Calculated properties

[r2SCAN+rVV10] La substituting for Hf paired with an O vacancy at the 180° domain wall on (010) in polar orthorhombic (Pca2₁) HfO2, for a complex in the +1 charge state at (0, 0, 0) and (0.25, -0.25, -0.25) of the nonpolar parent cell, 3-fold oxygen site, one complex per 53 Å² of Pbca-like wall, tetragonal distortion inverted, polar layers in registry (remark: the defect changes its form as the wall passes): shortest La bond length in the preferred domain = 2.28 Å, AIM charge of La (Bader partitioning) in the domain of lowest energy = 2.13 e
[r2SCAN+rVV10] La in place of Hf paired with a vacancy of O at the 180° domain wall on (010) in polar orthorhombic (Pca21) Hf0.5Zr0.5O2, with the tetragonal pattern reversed and the polar layers in register, which is locally Pbca, cations ordered in planes that alternate along c, charge +1, defect at (0, 0, 0) and (-0.25, -0.25, 0.25) of the non-polar parent's cell, 3-fold O site, one defect per 53 Å² of wall (remark: the defect changes its form as the wall passes): shortest La bond length in the preferred domain = 2.27 Å, AIM charge of La (Bader partitioning) in the domain of lowest energy = 2.11 e